Calculations on antisite As on the Ga sublattice in chalcopyrite Ga<sub>2</sub>AsP with r2SCAN with HSE06 band edges yield a (2+/+) defect level above the top of the valence band of 0.47 eV, a (2+/+) defect level below the bottom of the conduction band of 1.59 eV, a (+/0) defect level above the top of the valence band of 0.90 eV, a (+/0) defect level below the bottom of the conduction band of 1.15 eV, a (0/−) defect level above the top of the valence band of 1.81 eV and a (0/−) defect level below the bottom of the conduction band of 0.24 eV.
With r2SCAN with HSE06 band edges, we obtain for Mg on Sc's site in ScF3 [Pm-3m] (remark: further charges may be stable) a (0/−) defect level above the top of the valence band of 2.74 eV and a (0/−) defect level below the bottom of the conduction band of 6.06 eV.
With HSE06, we obtain for substitutional I on the Se site in monoclinic BiSe<sub>2</sub> [C2/m, #12] (lattice site 4i, frac. coords [0.35, 0, 0.39]) a (+/0) defect level above the top of the valence band of 1.03 eV and a (+/0) defect level below the bottom of the conduction band of 0.00 eV.
With PBE0, we obtain for a pair made of substitutional W on the Hf site and substitutional Ca on the Hf site in monoclinic HfO<sub>2</sub> (remark: the host may rearrange around Ca_Hf–W_Hf(+3); the host may rearrange around Ca_Hf–W_Hf(+2)) a (3+/2+) defect level above the top of the valence band of 0.60 eV.
With HSE06, we obtain for substitutional Mn on the Sc site in orthorhombic Sc<sub>2</sub>TeSe<sub>2</sub> [Immm, #71] a (0/−) defect level above the top of the valence band of 0.04 eV and a (0/−) defect level below the bottom of the conduction band of 1.30 eV.
Calculations on a vacant O site in cubic Li<sub>2</sub>Mg<sub>2</sub>P<sub>3</sub>O<sub>9</sub>N [P2<sub>1</sub>3, #198] (at (0.01, 0.89, 0.21) on the 12b Wyckoff position) with DD-RSH-CAM (remark: further charges may be stable) yield a (2+/0) defect level above the top of the valence band of 4.68 eV, a (2+/0) defect level below the bottom of the conduction band of 5.47 eV, a (0/−) defect level above the top of the valence band of 8.04 eV, a (0/−) defect level below the bottom of the conduction band of 2.11 eV, a (−/2−) defect level above the top of the valence band of 8.63 eV and a (−/2−) defect level below the bottom of the conduction band of 1.52 eV.
With r2SCAN+rVV10 with HSE06 band edges, we obtain for Al on Sn's site in BaZnSnS4 [Fdd2] (site 16b at 0.07 0.38 0.29) (remark: further charges may be stable) a (+/−) defect level above the top of the valence band of 0.73 eV and a (+/−) defect level below the bottom of the conduction band of 2.69 eV.
With HSE06, we obtain for substitutional F on the O site in orthorhombic ZnSO<sub>4</sub> [Pnma, #62] (4c site (0.13, 0.25, 0.77)) (remark: By its imaginary polar vibration the perfect crystal would distort at 0 K, and these numbers are for the undistorted form) a (+/−) defect level above the top of the valence band of 3.52 eV and a (+/−) defect level below the bottom of the conduction band of 2.71 eV.
With r2SCAN, we obtain for a pair made of substitutional Zr on the Al site and substitutional Zn on the Al site in wurtzite AlN [P6<sub>3</sub>mc, #186] (remark: at or just beyond a band edge in HSE06) a (−/2−) defect level above the top of the valence band of 5.30 eV.
With r2SCAN with HSE06 band edges, we obtain for a vacant Rh site in orthorhombic LaRhO<sub>3</sub> (remark: further charges may be stable) a (2−/3−) defect level above the top of the valence band of 0.46 eV and a (2−/3−) defect level below the bottom of the conduction band of 1.67 eV.
Calculations on substitutional Li on the Zn site in wurtsalt ZnZrN<sub>2</sub> [P3m1, #156] with DD-RSH-CAM yield a (0/−) defect level above the top of the valence band of 0.00 eV and a (0/−) defect level below the bottom of the conduction band of 3.39 eV.
With DD-RSH-CAM, we obtain for Nb on Hf's site in MgHf2O5 [Cmcm] a (+/0) defect level above the top of the valence band of 4.87 eV, a (+/0) defect level below the bottom of the conduction band of 3.19 eV, a (0/−) defect level above the top of the valence band of 6.21 eV, a (0/−) defect level below the bottom of the conduction band of 1.85 eV, a (−/2−) defect level above the top of the valence band of 7.58 eV and a (−/2−) defect level below the bottom of the conduction band of 0.48 eV.
With HSE06, we obtain for substitutional Nb on the Ti site in triclinic Cs<sub>3</sub>LiTi<sub>7</sub>O<sub>16</sub> [P1, #1] (1a site at (0.28, 0.4, 0.37)) a (+/0) defect level above the top of the valence band of 3.83 eV, a (+/0) defect level below the bottom of the conduction band of 0.73 eV, a (0/−) defect level above the top of the valence band of 4.31 eV and a (0/−) defect level below the bottom of the conduction band of 0.25 eV.
With r2SCAN with HSE06 band edges, we obtain for substitutional Mn on the Mg site in cubic MgS [F-43m, #216] a (+/0) defect level above the top of the valence band of 0.72 eV and a (+/0) defect level below the bottom of the conduction band of 3.81 eV.
Calculations on V vacancy in brannerite-type CdV2O6 [C2/m] with r2SCAN with HSE06 band edges yield a (+/0) defect level above the top of the valence band of 0.88 eV, a (+/0) defect level below the bottom of the conduction band of 2.81 eV, a (0/−) defect level above the top of the valence band of 1.31 eV, a (0/−) defect level below the bottom of the conduction band of 2.37 eV, a (−/2−) defect level above the top of the valence band of 2.45 eV and a (−/2−) defect level below the bottom of the conduction band of 1.24 eV.
With r2SCAN, we obtain for Zn on Ga's site next to a vacancy of Ga in zinc-blende GaAs [F-43m] (remark: Zn_Ga–v_Ga(0) can rearrange into a lower defect; the host may rearrange around Zn_Ga–v_Ga(0); the host may rearrange around Zn_Ga–v_Ga(-1); Zn_Ga–v_Ga can rearrange into a lower defect) a (0/−) defect level above the top of the valence band of 0.12 eV.